HfSnSi2O7 in C2, holes
functional: HSE06 + spin-orbit coupling
Seebeck coefficient (1e+18 cm⁻³ doping, 900 K): 793 μV K⁻¹
Seebeck coefficient (1e+19 cm⁻³ doping, 900 K): 595 μV K⁻¹
Seebeck coefficient (1e+20 cm⁻³ doping, 900 K): 397 μV K⁻¹
Seebeck coefficient (1e+21 cm⁻³ doping, 900 K): 201 μV K⁻¹